Simulation summary

Crystal; Space group; Case; Functional; Remark; Enthalpy of formation [eV/atom]
Ga2Se2Te; R-3m, #166; two-dimensional (2D) nanosheet, 1-layer; optB88-vdW; doubtful: it includes the strain energy of another functional's geometry; -0.30
NbWSn2S8; Cm, #8; two-dimensional (2D) nanosheet, 1-layer; optB86b-vdW; doubtful: it includes the strain energy of another functional's geometry; -0.47
KLiTaNbO6; R3, #146; -; revPBE; doubtful: it includes the strain energy of another functional's geometry; -2.41
Ti2V2SiGe3; Fmm2, #42; -; PBEsol; -; -0.39